formula & symmetry & theory & result \\
\hline
Y3O4Br & Cmcm & r²SCAN & minimum Y–O interatomic distance 2.17 Å; minimum Y–Br interatomic distance 3.21 Å \\
CdAlSbS & R3m & r2SCAN+rVV10 & minimum Al–S interatomic distance 2.29 Å; minimum Al–Sb interatomic distance 2.62 Å; minimum Cd–S interatomic distance 2.62 Å \\
Cu2GaBS4 & I-4 & r²SCAN & minimum B–S interatomic distance 1.95 Å; minimum Cu–S interatomic distance 2.26 Å; minimum Ga–S interatomic distance 2.29 Å \\
LiBaBS3 & P2_1/c & r²SCAN & minimum B–S interatomic distance 1.82 Å; minimum Li–S interatomic distance 2.42 Å; minimum Ba–S interatomic distance 3.17 Å \\
Zn2(BO3)(OH) & P2_1 & r²SCAN & minimum H–O interatomic distance 0.98 Å; minimum B–O interatomic distance 1.37 Å; minimum Zn–O interatomic distance 1.93 Å \\
SrBi2Nb2O9 & Cmc21 & r²SCAN & minimum Nb–O interatomic distance 1.88 Å; minimum Bi–O interatomic distance 2.16 Å; minimum Sr–O interatomic distance 2.53 Å \\
ZrVO4 & C2/m & r2SCAN+U & minimum V–O interatomic distance 1.68 Å; minimum Zr–O interatomic distance 2.02 Å \\
LaCoRuO6 & P312 & r2SCAN+U & minimum Co–O interatomic distance 1.88 Å; minimum Ru–O interatomic distance 1.91 Å; minimum La–O interatomic distance 2.43 Å \\
As2S5 & Fdd2 & r2SCAN+rVV10 & nearest-neighbour S–S distance 2.05 Å; minimum As–S interatomic distance 2.27 Å \\
CaBiO(PO4) & P-1 & r²SCAN & minimum P–O interatomic distance 1.53 Å; minimum Bi–O interatomic distance 2.10 Å; minimum Ca–O interatomic distance 2.34 Å \\
ordered Mg0.2Hg0.4Cd0.4Te & I-4m2 & r2SCAN+rVV10 & minimum Mg–Te interatomic distance 2.79 Å; minimum Cd–Te interatomic distance 2.82 Å; minimum Hg–Te interatomic distance 2.82 Å \\
FeAsSe & P21/c & r²SCAN & minimum Fe–Se interatomic distance 2.30 Å; minimum Fe–As interatomic distance 2.39 Å \\
EuAl2Cl8 & P2/c & r2SCAN+rVV10 & minimum Al–Cl interatomic distance 2.15 Å; minimum Eu–Cl interatomic distance 2.97 Å \\
CdRhF6 & R-3 & r²SCAN & minimum Rh–F interatomic distance 1.92 Å; minimum Cd–F interatomic distance 2.23 Å \\
La4Al3O10 & I4/mmm & r²SCAN & minimum Al–O interatomic distance 1.89 Å; minimum La–O interatomic distance 2.44 Å \\
Ag2BeSnS4 & I-42m & r²SCAN & minimum Be–S interatomic distance 2.14 Å; minimum Sn–S interatomic distance 2.43 Å; minimum Ag–S interatomic distance 2.55 Å \\
SrLa2PtO5 & P4/mbm & r²SCAN & minimum Pt–O interatomic distance 2.00 Å; minimum La–O interatomic distance 2.32 Å; minimum Sr–O interatomic distance 2.94 Å \\
La2TeO6 & P2_12_12_1 & r²SCAN & minimum Te–O interatomic distance 1.91 Å; minimum La–O interatomic distance 2.38 Å \\
BaMn2V2O8 & I4_1/acd & r2SCAN+U & minimum V–O interatomic distance 1.70 Å; minimum Mn–O interatomic distance 2.13 Å; minimum Ba–O interatomic distance 2.78 Å \\
YbGa & Pm-3m & r²SCAN & minimum Yb–Ga interatomic distance 3.08 Å \\
LiBaZr2F11 & I4/m & r²SCAN & minimum Li–F interatomic distance 1.95 Å; minimum Zr–F interatomic distance 2.01 Å; minimum Ba–F interatomic distance 2.83 Å \\
pyrochlore Dy2V2O7 & - & r2SCAN+U & minimum V–O interatomic distance 1.94 Å; minimum Dy–O interatomic distance 2.16 Å \\
Pb5I2F8 & R3m & r2SCAN+rVV10 & minimum Pb–F interatomic distance 2.26 Å; nearest-neighbour F–F distance 2.60 Å; minimum Pb–I interatomic distance 3.36 Å \\
Ag2HgGeTe3S & Cm & r2SCAN+rVV10 & minimum Ge–S interatomic distance 2.22 Å; minimum Ag–S interatomic distance 2.48 Å; minimum Ge–Te interatomic distance 2.61 Å; minimum Hg–Te interatomic distance 2.80 Å \\
SnHPO3 & Cc & r2SCAN+rVV10 & minimum H–P interatomic distance 1.40 Å; minimum P–O interatomic distance 1.52 Å; minimum Sn–O interatomic distance 2.13 Å \\
CuAlBr4 & P-42c & r2SCAN+rVV10 & minimum Al–Br interatomic distance 2.32 Å; minimum Cu–Br interatomic distance 2.44 Å \\
1212-type TlBa2YCu2O7 & - & r²SCAN & minimum Cu–O interatomic distance 1.93 Å; minimum Tl–O interatomic distance 2.08 Å; minimum Y–O interatomic distance 2.39 Å; minimum Ba–O interatomic distance 2.61 Å \\
In6Se7 & P2_1/m & r2SCAN+rVV10 & minimum In–Se interatomic distance 2.65 Å \\
MnFeGaO4 & Imma & r2SCAN+U & minimum Ga–O interatomic distance 2.00 Å; minimum Mn–O interatomic distance 2.01 Å; minimum Fe–O interatomic distance 2.03 Å \\
Zr(SO4)2 & Pnma & r²SCAN & minimum S–O interatomic distance 1.43 Å; minimum Zr–O interatomic distance 2.07 Å \\
Bi6WO12 & R-3 & r2SCAN+rVV10 & minimum W–O interatomic distance 1.93 Å; minimum Bi–O interatomic distance 2.16 Å \\
K2Sn2O3 & I2_13 & r²SCAN & minimum Sn–O interatomic distance 2.06 Å; minimum K–O interatomic distance 2.87 Å \\